cubic Cs3 F1 O4 S1 (space group P-43m, no. 215) / MN15-L (remark: doubtful) / m_h* (harmonic average over directions): 3.165 m0
rhombohedral cesium rubidium sodium antimonide CsRb2Na3Sb2 (space group R-3m, no. 166) / DFT-r2SCAN (remark: doubtful) / m_h* (harmonic average over directions): 1.154 m0
rhombohedral Cd2 Mg3 S3 Se2 (space group R3m, no. 160) / DFT-r2SCAN / m_h* (harmonic average over directions): 0.518 m0
monoclinic scandium tantalate (space group P2_1/c, no. 14) / DFT-r2SCAN / m_h* (harmonic average over directions): 2.519 m0 / shear modulus (VRH average): 106.4 GPa / modulus of elasticity (Hill average): 273.7 GPa / polycrystalline Poisson's ratio ν (Hill average): 0.286 / isotropic aggregate V_P: 7.272 km/s
rhombohedral Cd4 Hg1 Se1 Te4 (space group R3m, no. 160) / DFT-r2SCAN / m_h* (harmonic average over directions): 0.132 m0
trigonal sodium lead iridium hydride NaPbIrH6 (space group P3m1, no. 156) / DFT (LDA) / m_h* (harmonic average over directions): 0.624 m0
tetragonal As1 Cl5 Cs2 (space group I4mm, no. 107) / DFT-r2SCAN / m_h* (harmonic average over directions): 2.619 m0
tetragonal calcium ruthenium oxide CaRuO4 (space group I4_1/a, no. 88) / r²SCAN+rVV10 / m_h* (harmonic average over directions): 4.448 m0 / maximum local spin moment: 0.904 Bohr magnetons
MgHg2Zn5Se8 (space group P3m1) / DFT-r2SCAN / m_h* (harmonic average over directions): 0.296 m0
trigonal cadmium mercury zinc sulfide Cd2HgZn3S6 (space group P3m1, no. 156) / GLLB-SC / m_h* (harmonic average over directions): 0.520 m0
monoclinic ruthenium bismuth selenide RuBiSe (space group P2_1/c, no. 14) / DFT-r2SCAN / m_h* (harmonic average over directions): 0.587 m0 / shear modulus (VRH average): 74.26 GPa / modulus of elasticity (Hill average): 184.1 GPa / polycrystalline Poisson's ratio ν (Hill average): 0.239 / isotropic aggregate V_P: 4.624 km/s
monoclinic sodium yttrium silver selenide NaY2AgSe4 (space group P2/m, no. 10) / DFT-r2SCAN (remark: doubtful) / m_h* (harmonic average over directions): 0.614 m0
triclinic calcium zirconium lead oxide CaZrPbO5 (space group P-1, no. 2) / DFT (LDA) / m_h* (harmonic average over directions): 2.150 m0
tetragonal strontium magnesium arsenide SrMg2As2 (space group I4/mmm, no. 139) / MN15-L / m_h* (harmonic average over directions): 0.472 m0 / median photon energy of the optical transitions: 3.978 eV
monoclinic tricalcium tungstate (space group C2/m, no. 12) / DFT-r2SCAN (remark: doubtful) / m_h* (harmonic average over directions): 4.989 m0
KCaBN2 (space group I-4m2) / DFT-r2SCAN (remark: doubtful) / m_h* (harmonic average over directions): 3.661 m0